First-principles data

tetragonal Al₂CS in I-42d, F replacing S by r²SCAN with HSE06 band edges -> E(+1/0) - E_VBM 2.48 eV, E_CBM - E(+1/0) 0.05 eV
monoclinic SrSe₂F₁₀ (1 0 0) surface in C2/c, F termination above F and Se by r²SCAN+rVV10 -> out-of-plane displacement of outer fluorine atoms (positive away from the slab centre) 0.12 Å
AlₓTi₁₋ₓB₂ (x = 0.75) in P6/mmm, random solid solution by r2SCAN -> cell volume per atom 8.4 Å3/atom
tetragonal La₅Si₄ (1 0 0) surface in P4₁2₁2, Si termination above LaSi by r2SCAN -> work function φ 3.15 eV